With r²SCAN+rVV10, we obtain for a coherently strained 2 ML Ag overlayer on W(110) (remark: the added element's arrangement is assumed) a d-band centre of top-layer Ag relative to the Fermi level of -4.45 eV.
With r²SCAN+rVV10, we obtain for Ag(100) single-crystal surface a d-band centre of top-layer Ag relative to the Fermi level of -4.38 eV.